DFT results

Q: What does DFT (LDA) give for InGaBi2 (110) in #122 (film 4.6 angstroms in thickness)?
A: The computed band gap is 0.71 eV.

Task: estimate the DFT-r2SCAN result for SrAu2AgAl2 in #164.
Answer: computed band gap 0.00 eV